| Crystal | System | Method | Remark | Calculated mean energy of the second-lowest minority-spin Cd p level in the gap (above the valence band edge) [eV] | Calculated bottom of the second-lowest minority-spin Cd p level in the gap (above the valence band edge) [eV] | Calculated top of the second-lowest minority-spin Cd p level in the gap (above the valence band edge) [eV] | Filling of the second-lowest minority-spin Cd p level in the gap [%] | Share on Cd of the second-lowest minority-spin Cd p level in the gap [%] |
|---|---|---|---|---|---|---|---|---|
| 4H polytype of SiC (P6₃mc) in which cadmium occupies 1.56% of the carbon sites (7.6×10²⁰ dopants per cm³) | periodically repeated neutral dopants, h site coordinated by 4 Si, r2SCAN lattice constants of the pristine host, site symmetry 3m, no SOC | LAK on r2SCAN geometries | not checked against measurements | 2.74 | 2.49 | 2.95 | 0.0 | 29 |